| Formula | Space group | System | Functional | Remark | Result |
|---|---|---|---|---|---|
| diamond cubic Si | Fd3̄m, no. 227 | substitutional tantalum impurity, charge 0, spin 1/2, about D2d symmetry, nucleus: Si with 4 Si at 2.36 Å, 8.04 Å from the atom with the most spin, mean of 8 alike | PBEsol on HSE06 geometries | - | site spin magnetisation (Voronoi-cell integration) 0.002 electrons |
| rearranged form of amorphous InGaZnO4 with OH, after replacing 3.4 OH per nm² by Br | - | reaction OH(surface) + 1/2 Br2(g) → Br(surface) + 1/2 O2(g) + 1/2 H2(g), 1.16 nm² cell | r2SCAN+rVV10 | not checked against measurements; a rebuilt layer, which a real surface needn't reach; one patch of a glass that a learned potential made | average reaction energy from zero to this coverage 1.15 eV |
| dissociation of adsorbed N₂H₄ into 2 adsorbed NH₂ on Mo(110) at a Cp precoverage of 1.7 nm⁻² | - | slab cell with a surface area of 1.75 nm² | harmonic transition-state theory on r2SCAN+rVV10//rev-vdW-DF2 | the same calculation in rev-vdW-DF2 missed its lab check on clean surfaces' barriers | lg(k_fwd/s⁻¹) at 200 °C 10.7; lg(k_fwd/s⁻¹) at 300 °C 11.2; lg(k_fwd/s⁻¹) at 400 °C 11.6; log10 of the site-normalized backward rate constant in s⁻¹ at unit coverages, 300 °C -15.5 |
| zincite (ZnO) | - | lanthanum incorporated on the zinc sublattice, +1 charge state, excluding phonon scattering by free carriers, isotropic average | r2SCAN + T-matrix and Boltzmann transport | this method missed its lab check on dopants that give free carriers; the defect's scattering is probably a little low | lattice thermal conductivity (LTC) with 1 × 10^17 defects/cm^3 at T = 300 K 48.0 W m-1 K-1; κ_L at 300 K with 1 × 10¹⁸ defects/cm³ 46.8 W m-1 K-1; lattice thermal conductivity at 300 K for a defect concentration of 1 × 10¹⁹ cm⁻³ 40.7 W m-1 K-1; lattice thermal conductivity (LTC) with 1 × 10^20 defects/cm^3 at T = 300 K 25.9 W m-1 K-1; lattice thermal conductivity at 300 K for a defect concentration of 1 × 10²¹ cm⁻³ 9.59 W m-1 K-1 |